With DFT (PBEsol), we obtain for Y2ScInN4 (P2/m) (-2.4% biaxial strain in the (001) plane, other dimensions held) an average distance from each atom to its closest neighbor of 2.291 Å, a d_min(N–first shell) of 2.263 Å and a distance from N to its farthest first-shell neighbor of 2.386 Å.
Calculations on a sheet of ZrTe2O8 (on the lattice of ZrMo2O8) with DFT (PBEsol) yield an average distance from each atom to its closest neighbor of 1.845 Å, a separation of the outermost nuclei along the surface normal of 7.384 Å and an avg. NN distance at the Te site (4 neighbors) of 1.832 Å.
With DFT (PBEsol), we obtain for a sheet of CdCl2 (+1% uniaxial strain in its plane, at right angles to a shortest lattice vector) an average distance from each atom to its closest neighbor of 2.621 Å, a separation of the outermost nuclei along the surface normal of 2.854 Å, a d_min(Cl–first shell) of 2.621 Å, a distance from Cl to its farthest first-shell neighbor of 2.636 Å and an in-plane transverse strain of -0.334 %.
Calculations on ordered Ga0.8Al0.2As (#44) (+2.25% uniaxial strain along [010], other dimensions held) with r2SCAN meta-GGA yield an average distance from each atom to its closest neighbor of 2.464 Å, a d_min(Al–first shell) of 2.461 Å and a distance from Al to its farthest first-shell neighbor of 2.483 Å.
Calculations on a sheet of ordered PtSe0.25S1.75 (+0.5% biaxial strain in its plane) with r2SCAN meta-GGA yield an average distance from each atom to its closest neighbor of 2.401 Å, a separation of the outermost nuclei along the surface normal of 2.648 Å, a d_min(Se–first shell) of 2.497 Å and a distance from Se to its farthest first-shell neighbor of 2.497 Å.
Calculations on AlInGa4N6 (#8) (+1.5% shear strain between [100] and [010]) with DFT (PBE) yield an average distance from each atom to its closest neighbor of 1.953 Å, a d_min(Al–first shell) of 1.900 Å and a distance from Al to its farthest first-shell neighbor of 1.935 Å.
With r2SCAN meta-GGA, we obtain for TiTaGe2Si2 (F222) (+1.5% shear strain between [010] and [001]) an average distance from each atom to its closest neighbor of 2.568 Å, a d_min(Ge–first shell) of 2.547 Å and a distance from Ge to its farthest first-shell neighbor of 2.878 Å.
With DFT (PBEsol), we obtain for a sheet of WReO6 (on the lattice of WMoO6) an average distance from each atom to its closest neighbor of 1.812 Å, a separation of the outermost nuclei along the surface normal of 6.300 Å and an avg. NN distance at the Re site (5 neighbors) of 1.870 Å.
With DFT (PBE), we obtain for YSc2In2N5 (#8) (-3% biaxial strain in the (001) plane, other dimensions held) an average distance from each atom to its closest neighbor of 2.246 Å, a d_min(N–first shell) of 2.215 Å and a distance from N to its farthest first-shell neighbor of 2.462 Å.
Calculations on ordered Ba0.5Ca0.5Mg2P2 (#10) (+3% biaxial strain in the (100) plane, other dimensions held) with r2SCAN meta-GGA yield an average distance from each atom to its closest neighbor of 2.726 Å, a d_min(Ba–first shell) of 3.248 Å and a distance from Ba to its farthest first-shell neighbor of 3.268 Å.
Calculations on Sr2PbSnO6 (#12) (on the lattice of Ba2PbSnO6) with DFT (PBE) yield an average distance from each atom to its closest neighbor of 2.237 Å and an avg. NN distance at the Sr site (12 neighbors) of 3.046 Å.
With DFT (PBEsol), we obtain for CeO2 (#141) (remark: doubtful) an average distance from each atom to its closest neighbor of 2.223 Å, an a of 4.264 Å and a minimum distance from Ce to any other atom of 2.223 Å.